Simulation summary

compound & system & theory & remark & initial-state Ga 1s binding-energy shift (relative to its element's mean in the defect-free film) [eV] & initial-state Ga 1s binding-energy shift (relative to the same atom without the defect) [eV] \\
\hline
amorphous In-Ga mixed oxide with a molar In-to-Ga ratio of 1:5 & Ga atom (bonded to 5 O; to 4 O without the defect; 3.68 Å from the defect) at an O vacancy holding one H (charge +1; as H on metal; the missing O was bonded to 3 Ga; nearest metals Ga at 1.8 Å, Ga at 2.0 Å, Ga at 2.1 Å, Ga at 3.1 Å and Ga at 3.6 Å) & r2SCAN & not checked against measurements; a learned potential made the glass; without the cell's charged background, about 0.2 eV higher per unit of positive charge; with the core hole its sign may differ & -0.40 & -0.15 \\
amorphous Ga-Zn mixed oxide with a molar Ga-to-Zn ratio of 2:1 & Ga atom (bonded to 4 O; 3.62 Å from the defect) at an O vacancy (charge 0; the missing O was bonded to 2 Ga and 1 Zn; nearest metals Ga at 1.4 Å, Ga at 1.7 Å, Zn at 2.3 Å, Ga at 3.1 Å and Ga at 3.1 Å) & r2SCAN & not checked against measurements; a learned potential made the glass; with the core hole its sign may differ & -0.31 & -0.17 \\